When Al-terminated LiAlO2(101) (γ-LiAlO2 structure) with a Cr(110) overlayer is calculated with r2SCAN+rVV10 with HSE06 band edges, the barrier height ΦBn is 2.70 eV.

When a NbCrN contact to c-BN(001) is calculated with r2SCAN with HSE06 band edges (remark: this method failed its lab check), the barrier height ΦBn is 4.14 eV and the barrier height ΦBp is 1.64 eV.

We ran r2SCAN+rVV10 with HSE06 band edges on ML MoSe2/Re(0001) (remark: this method failed a lab check: a barrier's change between two contacts, against spectra) and found that its barrier height ΦBn is 0.675 eV and its barrier height ΦBp is 1.13 eV.

We ran r2SCAN+rVV10 with HSE06 band edges on P6/mmm YCu5(0001) on I41/amd YPO4(110) (remark: this method failed a lab check: a barrier's change between two metals on one substrate) and found that its barrier height ΦBn is 2.76 eV and its barrier height ΦBp is 5.11 eV.

We ran r2SCAN with HSE06 band edges on a C49-TiSi2 contact to Si(110), with Hf segregation (remark: this method failed its lab check) and found that its barrier height ΦBn is 0.40 eV and its barrier height ΦBp is 0.72 eV.

We ran r2SCAN with HSE06 band edges on an Yb3Ge5 contact to diamond(110) (remark: this method failed its lab check) and found that its barrier height ΦBn is 4.14 eV and its barrier height ΦBp is 1.16 eV.

When Mo2C on AlGaN2(10-10) is calculated with r2SCAN with HSE06 band edges (remark: this method failed its lab check), the barrier height ΦBn is 1.84 eV and the barrier height ΦBp is 2.34 eV.

When a ScIr2 contact to ZnTe(110) is calculated with r2SCAN with HSE06 band edges (remark: this method failed its lab check), the barrier height ΦBn is 0.79 eV and the barrier height ΦBp is 1.17 eV.

When the a-Si0.9Sr0.1O1.9/GaN interface is calculated with r2SCAN with hybrid band edges (remark: a learned potential made the glass; this method failed a lab check: barrier for electrons), the electron injection barrier is 4.001 eV.

When the monoclinic Ni3Sn4(20-1)/monoclinic LuNbO4(010) interface is calculated with r2SCAN+rVV10 with HSE06 band edges (remark: this method failed a lab check: a barrier's change between two metals on one substrate), the barrier height ΦBn is 0.56 eV and the barrier height ΦBp is 4.65 eV.

When the anti-ThCr2Si2-type Gd2BiO2(001)/cubic RuSi(110) interface is calculated with r2SCAN+rVV10 with HSE06 band edges (remark: this method failed a lab check: a barrier's change between two metals on one substrate; 4f levels left out), the barrier height ΦBn is 0.45 eV and the barrier height ΦBp is 0.24 eV.

We ran r2SCAN with HSE06 band edges on an AuCu contact to GaN(10-10) (remark: this method failed its lab check) and found that its barrier height ΦBn is 1.49 eV and its barrier height ΦBp is 1.66 eV.

When P63/mmc Zr(0001) on R3m Ga3PO7(11-20) is calculated with r2SCAN+rVV10 with HSE06 band edges (remark: this method failed a lab check: a barrier's change between two metals on one substrate), the barrier height ΦBn is 0.52 eV and the barrier height ΦBp is 4.95 eV.

When a V2Ga5 contact to Ge(110) is calculated with r2SCAN with HSE06 band edges (remark: this method failed its lab check), the barrier height ΦBn is 0.53 eV and the barrier height ΦBp is 0.12 eV.

When the cubic Fe(111)/trigonal La2O3(0001) interface is calculated with r2SCAN+rVV10 with HSE06 band edges (remark: this method failed a lab check: a barrier's change between two metals on one substrate), the barrier height ΦBn is 1.56 eV and the barrier height ΦBp is 3.72 eV.

We ran r2SCAN with HSE06 band edges on a NiSi2 contact to Si(111), with Al segregation (remark: this method failed its lab check) and found that its barrier height ΦBn is 0.69 eV and its barrier height ΦBp is 0.43 eV.

We ran r2SCAN+rVV10 with HSE06 band edges on SrO-terminated SrTiO3(001) (cubic perovskite structure) with a Pt(111) overlayer and found that its barrier height ΦBn is 1.96 eV.

We ran r2SCAN with HSE06 band edges on a TaN contact to H-terminated diamond(111) (remark: this method failed its lab check) and found that its barrier height ΦBn is 4.68 eV and its barrier height ΦBp is 0.62 eV.

When the a-Be0.8Hf0.2O1.2/GaN interface is calculated with r2SCAN with hybrid band edges (remark: a learned potential made the glass; this method failed a lab check: barrier for electrons), the electron injection barrier is 2.613 eV.

When a ZrRh3 contact to 4H-SiC(0001) is calculated with r2SCAN with HSE06 band edges (remark: this method failed its lab check), the barrier height ΦBn is 1.28 eV and the barrier height ΦBp is 1.86 eV.

We ran r2SCAN+rVV10 with HSE06 band edges on the orthorhombic Ru5Si3(110)/hexagonal Si3N4(10-10) interface (remark: this method failed a lab check: a barrier's change between two metals on one substrate) and found that its barrier height ΦBn is 3.56 eV and its barrier height ΦBp is 2.23 eV.

We ran r2SCAN+rVV10 with HSE06 band edges on the body-centered tetragonal In(110)/cubic LaAlO3(100) interface (remark: this method failed a lab check: a barrier's change between two metals on one substrate) and found that its barrier height ΦBn is 1.43 eV and its barrier height ΦBp is 3.44 eV.

We ran r2SCAN+rVV10 with HSE06 band edges on Pm-3m ThTe(110) on C2/m Zn2V2O7(021) (remark: this method failed a lab check: a barrier's change between two metals on one substrate) and found that its barrier height ΦBn is 0.22 eV and its barrier height ΦBp is 3.23 eV.

We ran r2SCAN+rVV10 with HSE06 band edges on monolayer ZrSe2 on W(110) (remark: the sheet didn't stay whole; this method failed a lab check: a barrier's change between two contacts, against spectra) and found that its barrier height ΦBn is 0.469 eV and its barrier height ΦBp is 0.573 eV.

We ran r2SCAN+rVV10 with HSE06 band edges on R-3m PtCoO2(0001) on P-31m InSiTe3(0001) (remark: this method failed a lab check: a barrier's change between two metals on one substrate) and found that its barrier height ΦBn is 0.06 eV and its barrier height ΦBp is 0.81 eV.

We ran r2SCAN with hybrid band edges on the a-Si0.6Zn0.4O1.6/GaN interface (remark: a learned potential made the glass; this method failed a lab check: barrier for electrons) and found that its electron injection barrier is 2.304 eV.

We ran r2SCAN+rVV10 with HSE06 band edges on the hexagonal Ru(10-11)/6H SiC(10-10) interface (remark: this method failed a lab check: a barrier's change between two metals on one substrate) and found that its barrier height ΦBn is 1.57 eV and its barrier height ΦBp is 1.34 eV.

When Pt(111) on CdF2(111) (fluorite structure) is calculated with r2SCAN+rVV10 with HSE06 band edges, the barrier height ΦBn is 1.36 eV.

When a Pd2Si contact to ZnO(10-10) is calculated with r2SCAN with HSE06 band edges (remark: this method failed its lab check), the barrier height ΦBn is -0.23 eV and the barrier height ΦBp is 2.73 eV.

When ML MoSe2/W(110) is calculated with r2SCAN+rVV10 with HSE06 band edges (remark: this method failed a lab check: a barrier's change between two contacts, against spectra), the barrier height ΦBn is 0.802 eV and the barrier height ΦBp is 1.003 eV.

When AlF3(11−20) (rhombohedral trifluoride structure) with an Ir(111) overlayer is calculated with r2SCAN+rVV10 with HSE06 band edges, the barrier height ΦBn is 2.35 eV.

We ran r2SCAN+rVV10 with HSE06 band edges on the rock-salt TbAs(100)/palmierite-type Sr3V2O8(0001) interface (remark: this method failed a lab check: a barrier's change between two metals on one substrate; 4f levels left out) and found that its barrier height ΦBn is 1.14 eV and its barrier height ΦBp is 4.10 eV.